First-principles data

[PBEsol] brookite TiO2 (Pbca), -0.5% biaxial strain in the (001) plane: directional harmonic mean hole mass ⟨1/mh*⟩⁻¹ = 1.435 m₀; vs measured: unstrained TiO2 (anatase, I41/amd): hole mass = 0.8 m_e
[PBE] FeIr2Ni4Ge (P4/mmm), -1% biaxial strain in the (100) plane: mean atomic volume = 12.3 Å3/atom
[PBE+D3(BJ)] In2Ga2SSe3 (P3m1), -1% uniaxial strain along [11-20]: lattice parameter along the a axis = 3.845 Å, c lattice constant = 16.33 Å, density = 5.101 g/cc, ⟨dNN⟩ = 2.535 Å, minimum distance from S to its nearest neighbors = 2.415 Å, distance from S to its farthest first-shell neighbor = 2.428 Å
[PBEsol] ordered Mg1.5Zn1.5Al2N4 (C2), -3% axial strain in the [010] direction: mean atomic volume = 11.1 Å3/atom